At the PET-MAD, by classical dynamics at 300 K level, Hf3MoC4 in R-3m (temperature: 1600) shows a linear thermal expansion at 300 K in dynamics under a universal potential of 7.9 10⁻⁶/K. According to PET-MAD, by classical dynamics at 300 K, TiGeSb in P4/nmm (temperature: 1600) has a linear thermal expansion at 300 K in dynamics under a universal potential of 14.9 10⁻⁶/K. At the PET-MAD, by classical dynamics at 300 K level, BiZnBaAs in No. 139 (temperature: 1200) shows a linear thermal expansion at 300 K in dynamics under a universal potential of 21.2 10⁻⁶/K. At the PET-MAD, by classical dynamics at 300 K level, LaPd6As4 in P-6m2 (temperature: 1200) shows a linear thermal expansion at 300 K in dynamics under a universal potential of 18.8 10⁻⁶/K. According to PET-MAD, by classical dynamics at 300 K, Ba2SrB18 in P4/mmm (temperature: 1600) has a linear thermal expansion at 300 K in dynamics under a universal potential of 6.3 10⁻⁶/K. According to PET-MAD, by classical dynamics at 300 K, Ti4BN2 in No. 63 (temperature: 1600) has a linear thermal expansion at 300 K in dynamics under a universal potential of 9.6 10⁻⁶/K. At the PET-MAD, by classical dynamics at 300 K level, Y4GeTe3 in No. 65 (temperature: 1600) shows a linear thermal expansion at 300 K in dynamics under a universal potential of 13.3 10⁻⁶/K. According to PET-MAD, by classical dynamics at 300 K, TaScN2 in No. 194 (temperature: 1600) has a linear thermal expansion at 300 K in dynamics under a universal potential of 8.2 10⁻⁶/K.